Simulation summary

bare Mo(110) surface versus an amorphous Si3N4 surface with 4.3 NH2 per nm² and 4.3 NH per nm², initial uptake of Mo(CO)6 after the inhibitor ethanol (100 Pa; a layer with a one-molecule gap in each cell wherever it stays), precursor partial pressure 10 Pa / transition-state theory on optB88-vdW//r²SCAN+rVV10 (no better than guessing on published processes) (remark: r2SCAN+rVV10 missed its lab check on sticking probabilities; first steps on ideal surfaces, not a film's selectivity; one patch of a glass that a learned potential made; the slab has a lower form; this approach missed its lab check on selectivity; uptake on Mo(110) is rough; uptake on Si3N4 is rough) / orders of magnitude by which uptake on Mo(110) is faster than on Si3N4 at 150 °C: 10.4 / orders of magnitude by which uptake on Mo(110) is faster than on Si3N4 at 250 °C: 9.2 / orders of magnitude by which uptake on Mo(110) is faster than on Si3N4 at 350 °C: 8.4